Calculated properties

r²SCAN predicts that VMoSTe3 (P3m1) (remark: doubtful: it includes the strain energy of another functional's geometry) has a ΔHf of -0.45 eV atom⁻¹.
GGA-PBEsol gives TiTaC2 (P63mc, No. 186) a ΔHf of -0.24 eV atom⁻¹.